{"compound": "α-Ga₂O₃", "system": "Fe at the Ga position, on 1 of 16 sublattice sites", "method": "DFT (r2SCAN)", "net μ_spin per cell [μ_B]": 5, "maximum atom-resolved spin moment [μ_B]": 4.017}
{"compound": "Mg₆PtGa₂", "space_group": "P6̄2m", "method": "BEEF-vdW", "remark": "doubtful", "density of states within about 0.2 eV of the Fermi energy [states/eV per atom]": 0.341}
{"compound": "SrBi₂O₆", "space_group": "P6₃/mcm", "system": "neutral O vacancy, vs. pure elements, 36 atoms/cell", "method": "MACE-MPA-0 (machine-learned potential)", "E_form [eV]": 1.49}
{"compound": "InGa7P5As3", "space_group": "Pm", "system": "C substituting for P (site 1 of 5), 1 in 10", "method": "r2SCAN+SOC", "remark": "doubtful: it includes the strain energy of another functional's geometry", "substitutional energy [eV]": 3.10}
{"compound": "MoPt₄Ni₃", "space_group": "C2/m", "method": "vdW-DF-cx", "density of states within about 0.4 eV of the Fermi energy [states/eV per atom]": 1.388, "maximum atom-resolved spin moment [μ_B]": 0.293}
{"compound": "CaPd₂NiGa₄", "space_group": "R3̄m", "method": "PET-OMat-S (machine-learned potential)", "mean atomic volume [Å3/atom]": 17.5}
{"compound": "NiAl₂O₄ spinel", "system": "Zn at the Al position, on 1 of 16 sublattice sites", "method": "DFT (r2SCAN)", "remark": "doubtful: the cells may be in different spin or electronic states, so their differences needn't come from the stated change", "substitutional energy [eV]": 0.92}
{"compound": "ordered Hf₀.₅Ti₀.₅VMo₄", "space_group": "Pmm2", "method": "vdW-DF", "density of states within about 0.4 eV of the Fermi energy [states/eV per atom]": 1.042}